Simulation summary

* gaseous NiMe2, name: dimethylnickel: binary-encounter-Bethe (BEB) theory on Hartree-Fock orbitals with an ωB97M-V threshold (remark: not checked against measurements; its ionization threshold is unsure; Hartree-Fock's electronic state may differ from DFT's; a ground state's spin is unsure) total electron-impact ionization cross section at 10 eV 0.114 Å², total electron-impact ionization cross section at 12 eV 0.489 Å², total electron-impact ionization cross section at 15 eV 1.41 Å², total electron-impact ionization cross section at 20 eV 3.48 Å², total electron-impact ionization cross section at 30 eV 6.37 Å², total electron-impact ionization cross section at 50 eV 8.76 Å²
* gaseous SbCl4, name: antimony tetrachloride: binary-encounter-Bethe (BEB) theory on Hartree-Fock orbitals with an ωB97M-V threshold (remark: not checked against measurements) total electron-impact ionization cross section at 10 eV 0.0533 Å², total electron-impact ionization cross section at 12 eV 0.240 Å², total electron-impact ionization cross section at 15 eV 1.57 Å², total electron-impact ionization cross section at 20 eV 5.48 Å², total electron-impact ionization cross section at 30 eV 10.7 Å², total electron-impact ionization cross section at 50 eV 14.8 Å²
* gaseous CoI, name: cobalt monoiodide: binary-encounter-Bethe (BEB) theory on Hartree-Fock orbitals with an ωB97M-V threshold (remark: not checked against measurements; Hartree-Fock's electronic state may differ from DFT's) total electron-impact ionization cross section at 10 eV 0.296 Å², total electron-impact ionization cross section at 12 eV 1.45 Å², total electron-impact ionization cross section at 15 eV 3.24 Å², total electron-impact ionization cross section at 20 eV 5.35 Å², total electron-impact ionization cross section at 30 eV 7.61 Å², total electron-impact ionization cross section at 50 eV 8.80 Å²
* gaseous GaCl2(OPh), name: dichloro(phenoxo)gallium: binary-encounter-Bethe (BEB) theory on Hartree-Fock orbitals with an ωB97M-V threshold (remark: not checked against measurements) total electron-impact ionization cross section at 10 eV 0.341 Å², total electron-impact ionization cross section at 12 eV 1.04 Å², total electron-impact ionization cross section at 15 eV 2.85 Å², total electron-impact ionization cross section at 20 eV 7.32 Å², total electron-impact ionization cross section at 30 eV 14.0 Å², total electron-impact ionization cross section at 50 eV 20.0 Å²
* gaseous dmbd, name: 2,3-dimethyl-1,3-butadiene: binary-encounter-Bethe (BEB) theory on Hartree-Fock orbitals with an ωB97M-V threshold (remark: not checked against measurements) total electron-impact ionization cross section at 10 eV 0.279 Å², total electron-impact ionization cross section at 12 eV 0.808 Å², total electron-impact ionization cross section at 15 eV 1.92 Å², total electron-impact ionization cross section at 20 eV 5.00 Å², total electron-impact ionization cross section at 30 eV 9.73 Å², total electron-impact ionization cross section at 50 eV 13.7 Å²
* gaseous Hf(OMe)3(SMe), name: (methanethiolato)trimethoxohafnium: binary-encounter-Bethe (BEB) theory on Hartree-Fock orbitals with an ωB97M-V threshold (remark: not checked against measurements; Hartree-Fock's electronic state may differ from DFT's) total electron-impact ionization cross section at 10 eV 0.398 Å², total electron-impact ionization cross section at 12 eV 1.16 Å², total electron-impact ionization cross section at 15 eV 3.41 Å², total electron-impact ionization cross section at 20 eV 7.98 Å², total electron-impact ionization cross section at 30 eV 15.2 Å², total electron-impact ionization cross section at 50 eV 21.4 Å²
* gaseous GeCl(OH)2, name: chlorodihydroxogermanium: binary-encounter-Bethe (BEB) theory on Hartree-Fock orbitals with an ωB97M-V threshold (remark: not checked against measurements) total electron-impact ionization cross section at 10 eV 0.0633 Å², total electron-impact ionization cross section at 12 eV 0.235 Å², total electron-impact ionization cross section at 15 eV 0.906 Å², total electron-impact ionization cross section at 20 eV 2.82 Å², total electron-impact ionization cross section at 30 eV 5.79 Å², total electron-impact ionization cross section at 50 eV 8.42 Å²
* gaseous TiCp(NH2)3, name: triamido(cyclopentadienyl)titanium: binary-encounter-Bethe (BEB) theory on Hartree-Fock orbitals with an ωB97M-V threshold (remark: not checked against measurements; Hartree-Fock's electronic state may differ from DFT's) total electron-impact ionization cross section at 10 eV 0.439 Å², total electron-impact ionization cross section at 12 eV 1.68 Å², total electron-impact ionization cross section at 15 eV 3.75 Å², total electron-impact ionization cross section at 20 eV 8.23 Å², total electron-impact ionization cross section at 30 eV 14.9 Å², total electron-impact ionization cross section at 50 eV 20.6 Å²
* gaseous ZnHI, name: hydridoiodozinc: binary-encounter-Bethe (BEB) theory on Hartree-Fock orbitals with an ωB97M-V threshold (remark: not checked against measurements) total electron-impact ionization cross section at 10 eV 0.150 Å², total electron-impact ionization cross section at 12 eV 1.14 Å², total electron-impact ionization cross section at 15 eV 2.87 Å², total electron-impact ionization cross section at 20 eV 5.04 Å², total electron-impact ionization cross section at 30 eV 7.35 Å², total electron-impact ionization cross section at 50 eV 8.66 Å²
* gaseous GeMe2, name: dimethylgermanium: binary-encounter-Bethe (BEB) theory on Hartree-Fock orbitals with an ωB97M-V threshold (remark: not checked against measurements; a structure keeps a stray imaginary mode) total electron-impact ionization cross section at 10 eV 0.521 Å², total electron-impact ionization cross section at 12 eV 1.20 Å², total electron-impact ionization cross section at 15 eV 2.25 Å², total electron-impact ionization cross section at 20 eV 4.64 Å², total electron-impact ionization cross section at 30 eV 7.71 Å², total electron-impact ionization cross section at 50 eV 9.83 Å²
* gaseous In(NCO), name: (isocyanato)indium: binary-encounter-Bethe (BEB) theory on Hartree-Fock orbitals with an ωB97M-V threshold (remark: not checked against measurements) total electron-impact ionization cross section at 10 eV 0.0565 Å², total electron-impact ionization cross section at 12 eV 0.513 Å², total electron-impact ionization cross section at 15 eV 1.45 Å², total electron-impact ionization cross section at 20 eV 2.95 Å², total electron-impact ionization cross section at 30 eV 5.23 Å², total electron-impact ionization cross section at 50 eV 7.45 Å²
* gaseous PbS, name: lead monosulfide: binary-encounter-Bethe (BEB) theory on Hartree-Fock orbitals with an ωB97M-V threshold (remark: not checked against measurements; too low, as an outer core shell is left out) total electron-impact ionization cross section at 10 eV 0.665 Å², total electron-impact ionization cross section at 12 eV 2.15 Å², total electron-impact ionization cross section at 15 eV 3.98 Å², total electron-impact ionization cross section at 20 eV 6.20 Å², total electron-impact ionization cross section at 30 eV 8.43 Å², total electron-impact ionization cross section at 50 eV 9.34 Å²
* gaseous YCl2(SMe), name: dichloro(methanethiolato)yttrium: binary-encounter-Bethe (BEB) theory on Hartree-Fock orbitals with an ωB97M-V threshold (remark: not checked against measurements; Hartree-Fock's electronic state may differ from DFT's) total electron-impact ionization cross section at 10 eV 0.135 Å², total electron-impact ionization cross section at 12 eV 0.772 Å², total electron-impact ionization cross section at 15 eV 3.06 Å², total electron-impact ionization cross section at 20 eV 7.19 Å², total electron-impact ionization cross section at 30 eV 12.3 Å², total electron-impact ionization cross section at 50 eV 16.1 Å²
* gaseous RuOBr3, name: tribromooxoruthenium: binary-encounter-Bethe (BEB) theory on Hartree-Fock orbitals with an ωB97M-V threshold (remark: not checked against measurements; Hartree-Fock's electronic state may differ from DFT's) total electron-impact ionization cross section at 10 eV 0.0442 Å², total electron-impact ionization cross section at 12 eV 0.549 Å², total electron-impact ionization cross section at 15 eV 2.71 Å², total electron-impact ionization cross section at 20 eV 6.59 Å², total electron-impact ionization cross section at 30 eV 11.7 Å², total electron-impact ionization cross section at 50 eV 15.6 Å²
* gaseous SnMe3(OSiH3), name: trimethyl(siloxo)tin: binary-encounter-Bethe (BEB) theory on Hartree-Fock orbitals with an ωB97M-V threshold (remark: not checked against measurements) total electron-impact ionization cross section at 10 eV 0.0299 Å², total electron-impact ionization cross section at 12 eV 0.453 Å², total electron-impact ionization cross section at 15 eV 1.91 Å², total electron-impact ionization cross section at 20 eV 6.07 Å², total electron-impact ionization cross section at 30 eV 12.0 Å², total electron-impact ionization cross section at 50 eV 16.7 Å²
* gaseous GeCl4(PMe3), name: tetrachloro(trimethylphosphine)germanium: binary-encounter-Bethe (BEB) theory on Hartree-Fock orbitals with an ωB97M-V threshold (remark: not checked against measurements) total electron-impact ionization cross section at 10 eV 0.0881 Å², total electron-impact ionization cross section at 12 eV 0.596 Å², total electron-impact ionization cross section at 15 eV 3.19 Å², total electron-impact ionization cross section at 20 eV 9.37 Å², total electron-impact ionization cross section at 30 eV 18.2 Å², total electron-impact ionization cross section at 50 eV 25.4 Å²
* gaseous Si(iBu)Cl2, name: dichloro(isobutyl)silicon: binary-encounter-Bethe (BEB) theory on Hartree-Fock orbitals with an ωB97M-V threshold (remark: not checked against measurements) total electron-impact ionization cross section at 10 eV 0.288 Å², total electron-impact ionization cross section at 12 eV 0.561 Å², total electron-impact ionization cross section at 15 eV 2.14 Å², total electron-impact ionization cross section at 20 eV 6.59 Å², total electron-impact ionization cross section at 30 eV 13.0 Å², total electron-impact ionization cross section at 50 eV 18.3 Å²
* gaseous IrO2(OH)2, name: dihydroxodioxoiridium: binary-encounter-Bethe (BEB) theory on Hartree-Fock orbitals with an ωB97M-V threshold (remark: not checked against measurements; its ionization threshold is unsure; Hartree-Fock's electronic state may differ from DFT's) total electron-impact ionization cross section at 10 eV 0.00642 Å², total electron-impact ionization cross section at 12 eV 0.109 Å², total electron-impact ionization cross section at 15 eV 0.482 Å², total electron-impact ionization cross section at 20 eV 1.96 Å², total electron-impact ionization cross section at 30 eV 5.11 Å², total electron-impact ionization cross section at 50 eV 8.30 Å²
* gaseous BCl2, name: boron dichloride: binary-encounter-Bethe (BEB) theory on Hartree-Fock orbitals with an ωB97M-V threshold (remark: not checked against measurements) total electron-impact ionization cross section at 10 eV 0.140 Å², total electron-impact ionization cross section at 12 eV 0.346 Å², total electron-impact ionization cross section at 15 eV 0.989 Å², total electron-impact ionization cross section at 20 eV 2.85 Å², total electron-impact ionization cross section at 30 eV 5.45 Å², total electron-impact ionization cross section at 50 eV 7.50 Å²
* gaseous Ga(acac), name: (acetylacetonato)gallium: binary-encounter-Bethe (BEB) theory on Hartree-Fock orbitals with an ωB97M-V threshold (remark: not checked against measurements) total electron-impact ionization cross section at 10 eV 0.366 Å², total electron-impact ionization cross section at 12 eV 1.09 Å², total electron-impact ionization cross section at 15 eV 2.32 Å², total electron-impact ionization cross section at 20 eV 5.40 Å², total electron-impact ionization cross section at 30 eV 10.4 Å², total electron-impact ionization cross section at 50 eV 15.0 Å²
* gaseous GeCl3(NEtMe), name: trichloro(ethylmethylamino)germane: binary-encounter-Bethe (BEB) theory on Hartree-Fock orbitals with an ωB97M-V threshold (remark: not checked against measurements) total electron-impact ionization cross section at 10 eV 0.144 Å², total electron-impact ionization cross section at 12 eV 0.435 Å², total electron-impact ionization cross section at 15 eV 2.02 Å², total electron-impact ionization cross section at 20 eV 6.87 Å², total electron-impact ionization cross section at 30 eV 14.0 Å², total electron-impact ionization cross section at 50 eV 20.1 Å²
* gaseous PH2Me, name: methylphosphine: binary-encounter-Bethe (BEB) theory on Hartree-Fock orbitals with an ωB97M-V threshold (remark: not checked against measurements) total electron-impact ionization cross section at 10 eV 0.0686 Å², total electron-impact ionization cross section at 12 eV 0.482 Å², total electron-impact ionization cross section at 15 eV 1.29 Å², total electron-impact ionization cross section at 20 eV 3.05 Å², total electron-impact ionization cross section at 30 eV 5.45 Å², total electron-impact ionization cross section at 50 eV 7.18 Å²
* gaseous MoH(CO)3, name: tricarbonylhydridomolybdenum: binary-encounter-Bethe (BEB) theory on Hartree-Fock orbitals with an ωB97M-V threshold (remark: not checked against measurements; Hartree-Fock's electronic state may differ from DFT's) total electron-impact ionization cross section at 10 eV 0.325 Å², total electron-impact ionization cross section at 12 eV 1.05 Å², total electron-impact ionization cross section at 15 eV 2.25 Å², total electron-impact ionization cross section at 20 eV 4.35 Å², total electron-impact ionization cross section at 30 eV 8.34 Å², total electron-impact ionization cross section at 50 eV 11.9 Å²
* gaseous InHI2, name: hydridodiiodoindium: binary-encounter-Bethe (BEB) theory on Hartree-Fock orbitals with an ωB97M-V threshold (remark: not checked against measurements) total electron-impact ionization cross section at 10 eV 0.121 Å², total electron-impact ionization cross section at 12 eV 1.53 Å², total electron-impact ionization cross section at 15 eV 4.40 Å², total electron-impact ionization cross section at 20 eV 8.14 Å², total electron-impact ionization cross section at 30 eV 12.1 Å², total electron-impact ionization cross section at 50 eV 14.4 Å²
* gaseous ReBr4, name: rhenium tetrabromide: binary-encounter-Bethe (BEB) theory on Hartree-Fock orbitals with an ωB97M-V threshold (remark: not checked against measurements; Hartree-Fock's electronic state may differ from DFT's) total electron-impact ionization cross section at 10 eV 0.144 Å², total electron-impact ionization cross section at 12 eV 0.618 Å², total electron-impact ionization cross section at 15 eV 3.18 Å², total electron-impact ionization cross section at 20 eV 8.24 Å², total electron-impact ionization cross section at 30 eV 14.3 Å², total electron-impact ionization cross section at 50 eV 18.6 Å²
* gaseous WCl5(C2H4), name: pentachloro(ethylene)tungsten: binary-encounter-Bethe (BEB) theory on Hartree-Fock orbitals with an ωB97M-V threshold (remark: not checked against measurements; its ionization threshold is unsure; Hartree-Fock's electronic state may differ from DFT's) total electron-impact ionization cross section at 10 eV 0.0966 Å², total electron-impact ionization cross section at 12 eV 0.331 Å², total electron-impact ionization cross section at 15 eV 2.46 Å², total electron-impact ionization cross section at 20 eV 8.06 Å², total electron-impact ionization cross section at 30 eV 15.9 Å², total electron-impact ionization cross section at 50 eV 22.4 Å²
* gaseous SiF3(StBu), name: (tert-butanethiolato)trifluorosilane: binary-encounter-Bethe (BEB) theory on Hartree-Fock orbitals with an ωB97M-V threshold (remark: not checked against measurements) total electron-impact ionization cross section at 10 eV 0.0288 Å², total electron-impact ionization cross section at 12 eV 0.372 Å², total electron-impact ionization cross section at 15 eV 1.42 Å², total electron-impact ionization cross section at 20 eV 4.49 Å², total electron-impact ionization cross section at 30 eV 10.3 Å², total electron-impact ionization cross section at 50 eV 15.8 Å²